First-principles data

## CdS (P3m1)
GW (G₀W₀@r2SCAN) results
calculated band gap: 2.15 eV
measured: CdS (phase not stated): band gap 2.4 eV (direct, bulk)